Computed values

Calculations on a neutral Cl-site vacancy (V_Cl) (2-fold site) in ZrCl4 (P2/c) (supercell size: 30 atoms, chemical potential limit: Zr-rich) with PBE (remark: doubtful: it includes the strain energy of another functional's geometry) yield a formation energy E_f of 1.15 eV. With LDA, we obtain for a neutral As antisite on the Ga site (As_Ga) in CuPt-ordered AlGaAs2 (28 atoms per supercell, pure elements as reference) (remark: doubtful: it includes the strain energy of another functional's geometry) a formation energy E_f of 1.78 eV. With PBE, we obtain for the (001) surface of Ni2Ge (Pnma) (3.6 Å film) a γ_surf of 1.47 J/m^2. Calculations on a (1 0 0)-oriented Mo2Ta surface (Fmmm) (7.9 Å thick film) with EAM (force field) yield a γ_surf of 2.47 J/m^2. Calculations on a (1 0 0)-oriented Al4InP3As2 surface (Imm2) (4.0 Å thick film) with PBEsol yield a γ_surf of 0.69 J/m^2. Calculations on SnSi4C5 (R3m) with GFN1-xTB (tight binding) yield a calculated maximum bandgap in the neighbourhood of the Fermi energy of 1.827 eV and a calculated HOMO-LUMO gap of 1.827 eV. With PBE, we obtain for a Sn-for-P substitution (Sn_P) (next to 3 Ga and 1 In) in Ga2InP3 (Cm) (biaxially strained by -3.6% in the (11-20) plane ({110} in cubic notation), substituted fraction 1/12) an energy of substitution of 2.04 eV. With PBE, we obtain for a (11-20)-oriented TiBeB surface (P-6m2) (4.9 Å thick film) a γ_surf of 3.36 J/m^2. Calculations on a neutral B-on-Ni antisite in LaNiBN (P4/nmm) (32-atom cell, from the pure elements) with MACE-MPA-0 (machine-learned potential) yield a formation energy E_f of 1.43 eV. With PBEsol, we obtain for a (1 0 0)-oriented SiGe surface (Pmma) (H-terminated 5.9 Å slab) an E_vac − E_CBM of 3.23 eV. Calculations on a (1 1 0)-oriented InScN2 surface (P4/mmm) (6.8 Å thick film) with revPBE (remark: doubtful: it includes the strain energy of another functional's geometry) yield a γ_surf of 0.74 J/m^2. With LDA, we obtain for vacancy-ordered double perovskite HfK2Cl6 (remark: doubtful: it includes the strain energy of another functional's geometry) a ΔE_f of -2.11 eV/atom. Measurements on it find a formation enthalpy of -1957 kJ/mol (298 K).